HSE06 gives Ag at an interstitial site (Ag_i) in alpha-quartz silicon(IV) oxide [P3221] (in its lowest form at each charge) (remark: not checked against measurements) a charge-state transition level (2+/1+) referenced to the VBM of 0.11 eV.

HSE06 predicts that interstitial Mg in 2H-MoTe2 [P63/mmc] (remark: a lower state may be missing; a less sure level; a charge may not be stable; this method missed its lab check) has a charge-state transition level (2+/1+) referenced to the VBM of 0.87 eV and a charge-state transition level (2+/1+) under the CBM of 0.34 eV.

r2SCAN with HSE06 band edges gives Sn substituting for C (SnC) in 4H-carborundum (on the 2b site with 4 Si neighbours at a mean 1.88 Å) (remark: the host's gap may be too narrow) a charge-state transition level (2+/1+) referenced to the VBM of 0.57 eV, a charge-state transition level (2+/1+) under the CBM of 2.56 eV, a charge-state transition level (1+/0) referenced to the VBM of 1.10 eV and a charge-state transition level (1+/0) under the CBM of 2.03 eV.

r2SCAN predicts that a vacancy–Al defect pair (VO–AlGa) in indium gallium zinc oxide [P2/m] (with its cations ordered, on the O site with 2 Ga + 2 Zn neighbours at a mean 1.99 Å, net spin 1 μB at charge +1 and 0 μB at charge 0, in a metastable form at charge +1) (remark: one charge is never the lowest (negative U); the pair isn't bound at some charges; this method missed its lab check) has a charge-state transition level (1+/0) referenced to the VBM of 1.21 eV and a charge-state transition level (1+/0) under the CBM of 0.58 eV.

HISS predicts that Y on Si's site in β-Si3N4 [P63/m] (net spin 2 μB at charge +1 and 1 μB at charge 0) (remark: it has rearranged away from the named sites; this method missed its lab check) has a charge-state transition level (1+/0) referenced to the VBM of 0.71 eV and a charge-state transition level (1+/0) under the CBM of 5.91 eV.

r2SCAN gives Mg on C's site in C [Fd-3m] (in its lowest form at each charge) a charge-state transition level (0/1-) referenced to the VBM of 1.69 eV, a pressure coefficient of ε(0/-1) − E_V of 1 meV/GPa and a pressure coefficient of the energy separation from the (0/-1) level up to the CBM of 4 meV/GPa.

PBEsol on r2SCAN geometries gives an interstitial Ga atom in normal-density a-SiO2 generated by bond switching (mean over cells' lowest sites) (remark: not checked against measurements; the glass is a bond-switching model; inside a band) a charge-state transition level (3+/1+) referenced to the VBM of -0.09 eV.

DD-RSH-CAM predicts that interstitial As in 3R-MoS2 [R3m] (remark: a lower state may be missing; a charge may not be stable; this method missed its lab check) has a charge-state transition level (3+/2+) referenced to the VBM of 0.23 eV, a charge-state transition level (3+/2+) under the CBM of 1.15 eV, a charge-state transition level (2+/1+) referenced to the VBM of 0.34 eV and a charge-state transition level (2+/1+) under the CBM of 1.04 eV.

r2SCAN predicts that N on O's site in amorphous In-Zn oxide (In:Zn = 1:2) (at an O site originally bonded to In at 2.11 Å, In at 2.13 Å, In at 2.26 Å, In at 2.32 Å) (remark: a learned potential made the glass; not checked against measurements, and a related check on crystals missed; one site in one model; includes a lasting rearrangement of the glass) has a charge-state transition level (1+/1-) referenced to the VBM of 0.52 eV.

DD-RSH-CAM gives Fe at an interstitial site (Fe_i) in zirconium(IV) oxide [P42/nmc] (remark: a lower state may be missing; less sure for a partly filled d or f shell; an unsure finite-size correction; this method missed its lab check) a charge-state transition level (6+/5+) referenced to the VBM of 1.26 eV and a charge-state transition level (6+/5+) under the CBM of 5.41 eV.

HSE06 gives As at an interstitial site (As_i) in m-hafnium(IV) oxide (remark: a lower state may be missing; an unsure finite-size correction; the host's gap may be too narrow; this method missed its lab check) a charge-state transition level (5+/3+) referenced to the VBM of 1.15 eV and a charge-state transition level (5+/3+) under the CBM of 4.53 eV.

r2SCAN+rVV10 predicts that an adatom of C on free-standing monolayer h-BN (remark: such values missed their lab check) has a charge-state transition level (1+/0) referenced to the VBM of 0.22 eV, an ε(+1/0) − E_vac of -5.82 eV, a charge-state transition level (0/1-) referenced to the VBM of 2.89 eV, an ε(0/-1) − E_vac of -3.15 eV, a charge-state transition level (1-/2-) referenced to the VBM of 5.15 eV and an ε(-1/-2) − E_vac of -0.89 eV.

HISS predicts that P substituting for O (PO) in sapphire (aluminum(III) oxide) (net spin 0 μB at charge +3 and 1 μB at charge +2, in a metastable form at charge +2) (remark: it has rearranged away from the named sites; one charge is never the lowest (negative U); this method missed its lab check) has a charge-state transition level (3+/2+) referenced to the VBM of 5.37 eV and a charge-state transition level (3+/2+) under the CBM of 4.07 eV.

r2SCAN predicts that Fe substituting for In (FeIn) in bixbyite diindium trioxide (on the In site with 6 O neighbours at a mean 2.18 Å, net spin 3 μB at charge +2 and 4 μB at charge +1, in a metastable form at charge +1) (remark: the host itself traps this carrier about as well; this method missed its lab check) has a charge-state transition level (2+/1+) referenced to the VBM of 0.38 eV and a charge-state transition level (2+/1+) under the CBM of 1.29 eV.

r2SCAN+rVV10 + SOC predicts that free-standing 1T-ZrS2 monolayer with C at the S site (remark: the same atoms are lower as another defect; such values missed their lab check) has a charge-state transition level (2+/0) referenced to the VBM of 0.51 eV, a charge-state transition level (2+/0) under the CBM of 0.99 eV, an ε(+2/0) − E_vac of -6.25 eV, a charge-state transition level (0/2-) referenced to the VBM of 0.91 eV, a charge-state transition level (0/2-) under the CBM of 0.58 eV and an ε(0/-2) − E_vac of -5.85 eV.

dielectric-dependent range-separated hybrid r2SCAN gives Sc on W's site in free-standing monolayer 2H-WS2 (remark: such values missed their lab check) a charge-state transition level (1-/2-) referenced to the VBM of 2.41 eV, a charge-state transition level (1-/2-) under the CBM of 0.52 eV and an ε(-1/-2) − E_vac of -4.02 eV.